Simulation summary

Compound  Space group  Case  Functional  Result
monoclinic BiInHg2Sr  C2/m  -1% biaxial strain in the (010) plane  DFT (r2SCAN)  lattice constant a 12.68 Å; unit-cell parameter b 5.214 Å; cell parameter along the c axis 10.10 Å; D_calc 9.238 g/cm^3; average distance from each atom to its closest neighbor 2.981 Å; minimum first-shell coordination distance d_min of Sr 3.301 Å
COTe  R3m  -  HSE06+D3  lattice constant a 7.053 Å; cell parameter along the c axis 6.308 Å; D_calc 2.852 g/cm^3; average distance from each atom to its closest neighbor 1.413 Å; minimum first-shell coordination distance d_min of O 1.156 Å; maximum first-shell bond length around oxygen 1.156 Å